Formula, Space group, System, Functional, Remark, Result
Sc₃O, "P6₃22, hexagonal", under biaxial strain of +0.5% in the (0001) plane, PET-OMAD-S (machine-learned potential), -, strain energy 0.467 meV per atom; mean in-plane normal stress in the tension-positive convention 0.869 GPa
Zn₂Cd₃Se₃Te₂, "Cm, monoclinic", "uniaxial ε_[100] = -2.25%, ε⊥ = 0", PET-OMat-S (machine-learned potential), -, strain energy 3.709 meV per atom; applied uniaxial stress (σ > 0 for tension) -1.778 GPa
CsPbBr3, P4/mbm, "-3% uniaxial strain along [100], other dimensions held", DFT (r2SCAN), -, strain energy 3.381 meV per atom; applied uniaxial stress (σ > 0 for tension) -0.842 GPa
Sc₄ZnMgSe₈, "F-43m, cubic", under biaxial strain of +1% in the (001) plane, MACE-MPA-0 (machine-learned potential), -, strain energy 1.003 meV per atom; mean in-plane normal stress in the tension-positive convention 0.645 GPa
GaBP₂, "P3m1, trigonal", under biaxial strain of -0.8% in the (11-20) plane, DFT (LDA), -, strain energy 1.431 meV per atom; mean in-plane normal stress in the tension-positive convention -2.005 GPa
Sc2ZrPd, P4/mmm, +0.5% biaxial strain in the (001) plane, PET-OMAD-S (machine-learned potential), -, strain energy 0.298 meV per atom; mean in-plane normal stress in the tension-positive convention 0.394 GPa
ZnCdSSe, "P6₃mc, hexagonal", "+2% biaxial strain in (10-10), no Poisson relaxation", Stillinger-Weber (force field), -, strain energy 9.475 meV per atom; mean in-plane normal stress in the tension-positive convention 3.086 GPa
Mn₂BeMgTe₄, "Cm, monoclinic", "ε_[010] = +4.5%, uniaxial", SevenNet-l3i5 (machine-learned potential), doubtful, strain energy 6.643 meV per atom; applied uniaxial stress (σ > 0 for tension) 1.556 GPa
Ti₃SrBa₂O₉, "Cm, monoclinic", sheared by +3% between the [001] and [100] axes, DFT (r2SCAN), -, strain energy 2.963 meV per atom; shear stress 2.975 GPa
HgCdSTe, R3m, "+2% biaxial strain in the (0001) plane, other dimensions held", SG4, -, strain energy 6.788 meV per atom; mean in-plane normal stress in the tension-positive convention 1.879 GPa
Cu₂Au₃, "P-3m1, trigonal", "ε_[11-20] = +3.6%, uniaxial", PBEsol+D3(BJ), doubtful, strain energy -1.167 meV per atom
pyrite-type SnO₂, -, sheared by +3.38% between the [110] and [001] axes, rigid-ion Morse (force field), -, strain energy 4.824 meV per atom; shear stress 4.089 GPa
rock-salt PbTe, -, sheared by +3.6% between the [110] and [001] axes, GFN1-xTB (tight binding), -, strain energy 1.763 meV per atom; shear stress 0.494 GPa
GaAgSe₂O₈, "C2/m, monoclinic", "ε_[001] = +2.4%, uniaxial", DFT (PBEsol), -, strain energy 0.451 meV per atom; applied uniaxial stress (σ > 0 for tension) 0.752 GPa
TaTiNb5Pd, Immm, -2.4% uniaxial strain along [100], PET-MAD-S 1.6 (machine-learned potential), -, strain energy 3.072 meV per atom; applied uniaxial stress (σ > 0 for tension) -2.369 GPa
MoTiGe, "Pnma, orthorhombic", "ε_[010] = +2%, uniaxial", PET-OMat-S (machine-learned potential), -, strain energy 2.732 meV per atom; applied uniaxial stress (σ > 0 for tension) 2.696 GPa